DFT results

When an In atom (neighbours O at 2.08, 2.10 and 2.24 Å; H at 1.68 Å; nearest metal In at 3.37 Å; 1.68 Å from the defect) at an O vacancy with one H 2.4 Å away (charge 0; as H on metal; the missing O was bonded to 2 In and 1 Zn; the metals nearest to the vacant site are In at 1.9 Å, In at 2.3 Å, Zn at 2.4 Å, In at 3.2 Å and Zn at 3.3 Å) in amorphous InGaZnO4 of low density (5.53 g/cm³) is calculated with r²SCAN (remark: not checked against measurements; a learned potential made the glass; this method's Ga and In couplings were 30 to 70% too small in two measured radicals; the isotropic part lacks core polarization; this form is never the stable one in HSE06), the isotropic ¹¹⁵In HFCC is -176 MHz, the ¹¹⁵In HFCC (smallest-magnitude principal component) is -164 MHz, the principal ¹¹⁵In hyperfine coupling constant of intermediate magnitude is -180 MHz and the principal ¹¹⁵In hyperfine coupling constant of greatest magnitude is -185 MHz. When an In atom (neighbours O at 2.04, 2.05, 2.10 and 2.28 Å; nearest metal Ga at 3.07 Å; 2.33 Å from the defect) at an O vacancy with one H 3.4 Å away (charge 0; as H on metal; the missing O was bonded to 3 In and 1 Ga; the metals nearest to the vacant site are In at 1.6 Å, Ga at 2.2 Å, In at 2.3 Å, In at 3.3 Å and Ga at 3.6 Å) in non-crystalline In-Ga oxide of metal composition In:Ga = 1:1 is calculated with LAK on r²SCAN geometries (remark: not checked against measurements; a learned potential made the glass; the isotropic part lacks core polarization; this form is never the stable one in HSE06), the isotropic ¹¹⁵In HFCC is 655 MHz, the ¹¹⁵In HFCC (smallest-magnitude principal component) is 605 MHz, the principal ¹¹⁵In hyperfine coupling constant of intermediate magnitude is 609 MHz and the principal ¹¹⁵In hyperfine coupling constant of greatest magnitude is 752 MHz.